Relaxed structures from a DFT study of Al on Ge's site next to N on O's site in GeO2 (P3121)

They can include metastable forms, forms that only their symmetry keeps from distorting, and reference structures, such as a clean host or a free molecule. Many lattices were held, and may come from another functional. Learned potentials proposed many of the starting structures, and made any amorphous part.

A supercell with the defect (1 Al, 23 Ge, 1 N and 47 O atoms, charge +1, net moment 1 μB), relaxed in r2SCAN:
72
Lattice="0 -8.6383 -5.6746 0 8.6383 -5.6746 9.9746 0 5.6746" pbc="T T T"
Ge 2.256 0.019 -9.447
O 1.179 -1.226 -8.88
O 0.717 -3.831 -8.152
O 3.371 0.31 -8.134
Ge 3.989 1.84 -7.572
Ge 1.343 -2.313 -7.526
O 2.964 -2.66 -7.008
O 0.567 1.567 -7.03
O 5.362 -1.636 -6.187
O 0.497 -1.742 -6.107
O 3.15 2.307 -6.111
N 0.055 6.556 -5.949
Ge 1.406 -6.237 -5.662
Ge 1.485 2.126 -5.652
Ge 6.381 2.466 -5.678
Ge 3.764 -2 -5.594
O 1.067 3.796 -5.264
O 0.751 -4.682 -5.227
O 8.237 0.016 -5.204
O 5.645 3.988 -5.226
O 2.969 -0.564 -5.006
O 1.256 -7.273 -4.261
O 3.664 -3.075 -4.22
O 1.155 1.23 -4.174
O 6.197 1.501 -4.224
O 3.725 5.697 -4.214
Ge 0.038 4.358 -4.004
Ge 4.772 -4.339 -3.759
Ge 7.242 0.145 -3.806
Ge 4.716 4.32 -3.777
Ge 2.127 -0.096 -3.543
O 6.261 -1.254 -3.388
O 8.758 2.906 -3.346
O 3.786 -5.678 -3.225
O 3.697 3.01 -3.241
O 1.022 -1.214 -2.703
O 0.745 -4.055 -2.441
O 5.778 -3.857 -2.413
O 5.729 4.777 -2.422
O 3.303 0.374 -2.338
O 8.172 0.415 -2.338
Ge 8.886 -6.427 -1.955
Ge 6.339 -2.267 -1.959
Ge 6.165 6.398 -1.954
Ge 3.915 1.942 -1.866
Ge 8.913 1.929 -1.896
Ge 1.304 -2.626 -1.644
O 7.849 6.485 -1.63
O 5.65 -6.975 -1.389
O 7.991 -2.501 -1.434
O 2.984 -2.787 -1.256
O 0.484 1.733 -1.348
O 5.562 1.72 -1.325
Al 8.657 7.82 -0.939
O 7.975 -5.75 -0.637
O 5.467 -1.614 -0.579
O 8.092 2.726 -0.559
O 3.053 2.613 -0.493
Ge 3.868 -1.955 0.023
Ge 8.8 -1.956 0.011
Ge 6.45 2.471 -0.014
O 3.064 -0.456 0.419
O 5.764 3.99 0.5
O 8.259 -0.405 0.623
O 9.439 5.91 0.736
O 8.633 -3.067 1.356
O 6.406 1.511 1.464
Ge 9.703 -4.357 1.833
Ge 7.204 0.044 1.929
O 8.823 3.163 2.23
O 5.963 -1.086 2.378
O 8.309 0.489 3.366

A supercell with the defect (1 Al, 23 Ge, 1 N and 47 O atoms, charge +1, net moment 1 μB), relaxed in HSE06:
72
Lattice="0 -8.6383 -5.6746 0 8.6383 -5.6746 9.9746 0 5.6746" pbc="T T T"
Ge 2.261 0.02 -9.46
O 1.193 -1.211 -8.876
O 0.712 -3.801 -8.177
O 3.366 0.335 -8.161
Ge 3.978 1.845 -7.574
Ge 1.331 -2.3 -7.536
O 2.935 -2.643 -7.001
O 0.54 1.576 -7.015
O 5.621 1.669 -7.05
O 5.337 -1.658 -6.197
O 0.471 -1.743 -6.134
O 3.121 2.288 -6.129
N 0.049 6.529 -5.961
Ge 1.397 -6.241 -5.674
Ge 1.472 2.115 -5.653
Ge 6.375 2.454 -5.683
Ge 3.751 -2.013 -5.597
O 0.745 -4.705 -5.216
O 8.256 -0.009 -5.19
O 1.057 3.769 -5.249
O 5.655 3.964 -5.212
O 2.968 -0.596 -4.981
O 1.271 -7.285 -4.291
O 3.675 -3.099 -4.245
O 1.166 1.209 -4.191
O 6.222 1.481 -4.246
O 3.747 5.68 -4.234
Ge 0.041 4.35 -4.005
Ge 4.779 -4.341 -3.759
Ge 7.255 0.138 -3.81
Ge 4.73 4.319 -3.779
Ge 2.132 -0.097 -3.541
O 6.283 -1.248 -3.375
O 8.774 2.919 -3.324
O 3.803 -5.664 -3.207
O 3.734 3.013 -3.232
O 1.043 -1.205 -2.689
O 0.753 -4.03 -2.46
O 5.777 -3.836 -2.431
O 3.297 0.398 -2.352
O 8.169 0.432 -2.35
O 5.728 4.798 -2.436
Ge 8.878 -6.437 -1.959
Ge 6.337 -2.263 -1.96
Ge 3.913 1.947 -1.865
Ge 8.901 1.931 -1.892
Ge 6.157 6.403 -1.95
Ge 1.3 -2.62 -1.651
O 7.83 6.489 -1.622
O 7.966 -2.498 -1.407
O 0.469 1.749 -1.349
O 5.539 1.723 -1.3
O 2.959 -2.783 -1.236
Al 8.654 7.804 -0.929
O 7.956 -5.779 -0.655
O 5.443 -1.626 -0.601
O 8.068 2.71 -0.569
O 3.028 2.611 -0.519
Ge 3.864 -1.965 0.02
Ge 8.795 -1.965 0.016
Ge 6.444 2.457 -0.006
O 3.075 -0.475 0.431
O 5.769 3.963 0.52
O 8.254 -0.436 0.649
O 9.456 5.886 0.717
O 8.659 -3.079 1.347
O 6.427 1.493 1.456
Ge 9.712 -4.362 1.835
Ge 7.208 0.036 1.938
O 8.839 3.167 2.247
O 5.974 -1.078 2.398
O 8.303 0.487 3.368

A supercell with the defect (1 Al, 23 Ge, 1 N and 47 O atoms, charge +1, net moment 1 μB), relaxed in PBEsol:
72
Lattice="0 -8.6383 -5.6746 0 8.6383 -5.6746 9.9746 0 5.6746" pbc="T T T"
Ge 2.261 0.013 -9.445
O 1.173 -1.237 -8.887
O 0.722 -3.845 -8.134
O 3.374 0.3 -8.123
Ge 3.992 1.843 -7.576
Ge 1.348 -2.313 -7.52
O 2.977 -2.661 -7.013
O 0.575 1.556 -7.035
O 5.368 -1.617 -6.174
O 0.505 -1.743 -6.093
O 3.164 2.306 -6.099
N 0.053 6.554 -5.943
Ge 1.404 -6.247 -5.659
Ge 1.491 2.121 -5.652
Ge 6.383 2.469 -5.68
Ge 3.763 -1.994 -5.587
O 1.079 3.805 -5.277
O 0.747 -4.681 -5.241
O 8.254 0.043 -5.214
O 5.65 4.001 -5.232
O 2.947 -0.558 -5.007
O 1.25 -7.274 -4.245
O 3.66 -3.066 -4.206
O 1.147 1.244 -4.158
O 6.189 1.506 -4.221
O 3.721 5.702 -4.208
Ge 0.055 4.347 -3.996
Ge 4.776 -4.337 -3.757
Ge 7.252 0.151 -3.815
Ge 4.721 4.323 -3.774
Ge 2.117 -0.093 -3.529
O 6.267 -1.258 -3.407
O 8.752 2.903 -3.351
O 3.775 -5.678 -3.235
O 3.689 3.011 -3.249
O 0.994 -1.199 -2.68
O 0.763 -4.066 -2.444
O 5.785 -3.863 -2.404
O 5.727 4.776 -2.405
O 3.309 0.365 -2.328
O 8.173 0.409 -2.332
Ge 8.887 -6.422 -1.951
Ge 6.344 -2.261 -1.965
Ge 6.159 6.41 -1.952
Ge 3.914 1.946 -1.867
Ge 8.914 1.93 -1.893
Ge 1.3 -2.627 -1.634
O 7.85 6.493 -1.639
O 5.662 -6.97 -1.404
O 8.003 -2.506 -1.448
O 2.993 -2.79 -1.27
O 0.484 1.706 -1.348
O 5.571 1.72 -1.341
Al 8.677 7.832 -0.953
O 7.982 -5.728 -0.63
O 5.478 -1.601 -0.576
O 3.057 2.618 -0.485
O 8.1 2.734 -0.549
Ge 3.872 -1.955 0.019
Ge 8.798 -1.961 0.011
Ge 6.448 2.474 -0.017
O 3.066 -0.448 0.41
O 5.765 4.003 0.49
O 8.256 -0.398 0.609
O 9.446 5.92 0.741
O 8.625 -3.065 1.367
O 6.392 1.516 1.467
Ge 9.707 -4.358 1.832
Ge 7.196 0.042 1.921
O 8.822 3.159 2.222
O 5.942 -1.081 2.368
O 8.306 0.497 3.357

A supercell with the defect (1 Al, 23 Ge, 1 N and 47 O atoms, charge +1, net moment 1 μB), relaxed in RPBE:
72
Lattice="0 -8.6383 -5.6746 0 8.6383 -5.6746 9.9746 0 5.6746" pbc="T T T"
Ge 2.243 0.014 -9.442
O 1.143 -1.241 -8.878
O 0.741 -3.878 -8.111
O 3.38 0.278 -8.117
Ge 3.992 1.841 -7.579
Ge 1.366 -2.327 -7.507
O 3.01 -2.688 -7.012
O 0.588 1.54 -7.047
O 5.404 -1.586 -6.175
O 0.542 -1.728 -6.061
O 3.179 2.331 -6.088
N 0.072 6.582 -5.915
Ge 6.377 2.477 -5.674
Ge 1.412 -6.223 -5.645
Ge 3.79 -1.973 -5.587
Ge 1.492 2.13 -5.649
O 1.087 3.827 -5.268
O 0.764 -4.639 -5.228
O 8.268 0.07 -5.217
O 5.645 4.025 -5.233
O 2.979 -0.509 -5.034
O 1.217 -7.264 -4.231
O 3.648 -3.031 -4.179
O 1.119 1.243 -4.153
O 6.142 1.487 -4.222
O 3.702 5.726 -4.187
Ge 0.038 4.359 -3.986
Ge 4.764 -4.328 -3.751
Ge 7.241 0.141 -3.821
Ge 4.7 4.326 -3.764
Ge 2.119 -0.099 -3.541
O 6.262 -1.295 -3.437
O 8.709 2.907 -3.365
O 3.736 -5.672 -3.244
O 3.64 3.017 -3.247
O 0.985 -1.226 -2.707
O 0.743 -4.097 -2.411
O 5.798 -3.899 -2.384
O 5.745 4.739 -2.393
O 3.327 0.338 -2.326
O 8.168 0.39 -2.324
Ge 6.363 -2.279 -1.968
Ge 6.188 6.386 -1.951
Ge 8.887 -6.409 -1.942
Ge 3.914 1.939 -1.865
Ge 8.913 1.928 -1.897
Ge 1.311 -2.642 -1.626
O 7.885 6.452 -1.62
O 8.046 -2.517 -1.475
O 5.678 -6.974 -1.419
O 0.506 1.72 -1.356
O 5.59 1.718 -1.359
O 3.019 -2.813 -1.274
Al 8.677 7.828 -0.948
O 7.993 -5.698 -0.606
O 5.507 -1.577 -0.572
O 3.084 2.631 -0.457
O 8.119 2.77 -0.544
Ge 3.886 -1.941 0.02
Ge 8.813 -1.939 0.005
Ge 6.451 2.503 -0.025
O 3.055 -0.427 0.393
O 5.773 4.05 0.483
O 8.274 -0.35 0.579
O 9.411 5.935 0.75
O 8.59 -3.041 1.376
O 6.347 1.523 1.461
Ge 9.683 -4.343 1.839
Ge 7.19 0.052 1.901
O 8.771 3.183 2.224
O 5.957 -1.113 2.345
O 8.311 0.492 3.355
